Simulation summary

- FeScRuO5 (C2/m): r²SCAN+U maximum magnetic moment on an individual atom 3.73 Bohr magnetons, magnetisation μ_0M 0.00 T, magnetic energy difference ΔE = E_other − E_FM (lowest-energy other order) -145 meV per magnetic atom
- BeH(BH4) (I-4): r²SCAN calculated band gap 6.35 eV
- Al5BiP4 (R-3m): r²SCAN+rVV10 average volume per atom 17.9 Å³/atom
- Nb15Al3Sn2 (P42/m), (101)-oriented surface: r²SCAN surface energy σ 2.17 J/m2
- Hg2CdO2 (C2/m): r²SCAN average volume per atom 17.2 Å³/atom
- Ti3SiN2 (P63/mmc): r²SCAN formation energy per atom -1.52 eV atom⁻¹
- Pr3Lu3CrSbTe (P-62m): r²SCAN average volume per atom 29.1 Å³/atom
- ordered Sr0.5Ca1.5NiIrO6 (Pnn2): r²SCAN formation energy per atom -1.93 eV atom⁻¹
- delta-AuSn (P63/mmc): r²SCAN incompressibility 86 GPa
- Ga(CO3)F (P63/m): r²SCAN+rVV10 average volume per atom 12.7 Å³/atom
- V7Tc7Ni3Al4B14 (Amm2): r²SCAN average volume per atom 9.9 Å³/atom
- CrVF5 (C2/c): r²SCAN+U average volume per atom 13.1 Å³/atom
- Ti2Co3CuAl2 (Pn-3m), (210)-oriented surface: r²SCAN surface energy σ 2.59 J/m2
- BaWC2 (P4/nmm): r²SCAN+rVV10 ρ 8.16 g/cm³, energy relative to the most stable decomposition products 218 meV/atom, energy of cohesion 6.46 eV atom⁻¹, DOS at the Fermi level 0.18 per eV per atom
- TiCrAs (P-62m): r²SCAN calculated band gap 0.00 eV
- TiAu6 (P63/m): r²SCAN ρ 16.97 g/cm³, energy relative to the most stable decomposition products 50 meV/atom, energy of cohesion 3.77 eV atom⁻¹, DOS at the Fermi level 0.46 per eV per atom